First-principles data

Gd:HfO₂ in the antipolar Pbca phase, 6.25 cation% Gd, with compensating V_O on 1.56% of O sites, in-plane cell vectors of the polar phase's (001) plane scaled by +3% biaxial strain, own orientation of lowest energy, one special quasi-random Hf₃₀Gd₂O₆₃ cell by r2SCAN+rVV10 -> effective coordination number (ECN) of Gd 6.9, mean bond length at Gd sites 2.342 Å, effective coordination number (ECN) of Hf 6.6, mean bond length at Hf sites 2.147 Å, effective coordination number (ECN) of O 3.3, mean bond length at O sites 2.151 Å